Crystal & Symmetry & Case & Functional & Net spin on the atom (in its Voronoi cell) [electrons] & Net s spin on the atom (in its PAW sphere) [electrons] & Net p spin on the atom (in its PAW sphere) [electrons] \\
\hline
diamond cubic Si & Fd-3m & Al on Si's site next to Pt on Si's site, charge 0, spin 1/2, about C1 symmetry, nucleus: Si with 3 Si at 2.34 to 2.36 Å and 1 Al at 2.43 Å, 6.07 Å from the atom with the most spin & HSE06 & 0.043 & 0.003 & 0.018 \\